formula & space group & case & theory & remark & result \\
\hline
chemisorbed O atom on cyclopentadienyl-modified Ir(211) (1.6 ligands/nm²) & - & supercell area of 1.82 nm² & rev-vdW-DF2 & - & net QTAIM charge on the adsorbate -0.77 e; adsorbate-induced work function change 0.09 eV; wavenumber of the stiffest harmonic adsorbate mode 558 cm^-1 \\
clean Cu(111) surface & - & one impact of a neutral 35 eV Ar atom, incident along the normal, aimed at a point 0.1 Å from the middle of the widest gap between the top atoms, trajectory axis 1.36 Å from a surface-top Cu and 1.47 Å from another surface-top Cu, slab temperature 0 K & r²SCAN molecular dynamics & one trajectory, not a mean & maximum depth d$_{max}$ of Ar below the topmost host atom (negative above it) 0.87 angstrom; nearest approach of the impinging particle to any copper atom 1.58 angstrom; max. recoil KE of any Cu slab atom 6.81 eV \\
reaction Ru(CH2CHCHCH2)(PhEt)* → Ru(CH2CHCHCH)(PhEt)* + H* on Ru(0001) precovered with 7.5 H per nm² & - & 1.59 nm² cell, PhEt: ethylbenzene & RPBE//rev-vdW-DF2 & the barrier may be far too high, as the path may not begin at the reactant's lowest pose & transition-state energy referenced to the vapor-phase reactant 0.54 eV; transition-state energy relative to that on the clean surface, both referenced to the gas phase 0.69 eV \\
dangling bond of Ge3≡Ge• type near the Ge(111)/GeO$_{2}$ interface & - & 0.9 Å into the Ge from interface 2, total charge 0, reaction: Ge• + H2 → Ge-H + H & RPBE + transition-state theory with a kT/h prefactor & one path at one site in one model; the released atom ends up bonded, not free; not checked against measurements & common logarithm of the forward rate coefficient in s⁻¹, with zero-point correction, at 125 °C -5.3; common logarithm of the forward rate coefficient in s⁻¹, with zero-point correction, at 400 °C 2.4; decadic logarithm of the ZPVE-corrected rate constant of the reverse reaction in s⁻¹ at 125 °C 4.5; decadic logarithm of the ZPVE-corrected rate constant of the reverse reaction in s⁻¹ at 400 °C 8.2 \\
monoclinic zirconia & P2$_{1}$/c, no. 14 & Zr-site Ti adjacent to O-site N, most stable configuration of each charge state & hybrid DFT (HSE06) & the supercell may bias an open shell's anisotropy; not checked against measurements & ∂E^f/∂ε$_{biax}$, (001) plane, tensile ε > 0, q = +2, E$_{F}$ = VBM 131 meV/%; strain coefficient of the formation energy for uniaxial stress along [100], tension positive, charge state q = +2, E$_{F}$ = VBM 56 meV/% \\
aqueous-phase scission of the germanium–oxygen bond in Ge(OH)$_{3}$-OGe(OH)$_{3}$ (a molecular model for GeO$_{2}$) by H$_{3}$PO$_{4}$ & - & no further explicit waters, etchant at 1 mol/L, associative path & LC-ωPBE-D3(BJ)/SMD//B3LYP-D4 & this method missed its lab check; the change with temperature is unreliable & per-bond log10 TST rate (rate in s⁻¹) for 1 M etchant at T = 80 °C 7.5; per-bond log10 TST rate (rate in s⁻¹) for 1 M etchant at T = 160 °C 6.7 \\
ion-pair production in the gas phase (e + ZrCl$_{4}$(CO) → CO⁺ + ZrCl$_{4}$⁻ + e) & - & - & CCSD(T)//ωB97X-D3(BJ) & not checked against measurements & thermodynamic threshold energy at 0 K 12.65 eV \\
4H-SiC & P63mc & Cl on C's site next to interstitial F, on the hexagonal site of C, net spin 1 μB at charge +1 and 0 μB at charge 0 & DFT (r2SCAN) & depends on the cell's size; such values missed their lab check & relaxation energy in charge state +1, from the equilibrium geometry of charge state 0 0.36 eV; Huang–Rhys factor S for relaxation in charge state +1 from the geometry of charge state 0 6.0; effective phonon frequency ħΩ for charge state +1 in the +1/0 configuration coordinate diagram 52 meV; relaxation energy in charge state 0, from the equilibrium geometry of charge state +1 0.24 eV; Huang–Rhys factor S for relaxation in charge state 0 from the geometry of charge state +1 4.0; effective phonon frequency ħΩ for charge state 0 in the +1/0 configuration coordinate diagram 48 meV \\